Simulation summary

rev-vdW-DF2 on r²SCAN+rVV10 geometries gives one Xe atom in Si32C16O48H32 supercell representing OSG (SiCOH) with one CH2 bridge per three oxygen bridges (at one cell's bottleneck, in a ring of 8 Si, 1 C and 7 O atoms, centred 1.81 Å from the nearest atom of the undisturbed glass, closest contact Xe to H 2.71 Å) (remark: not checked against measurements; the glass is a bond-switching model) a barrier to permeation (highest point of the easiest path through the glass, relative to the free gas) of 1.31 eV and a barrier to diffusion (highest point of the easiest path through the glass, relative to the lowest site) of 1.67 eV.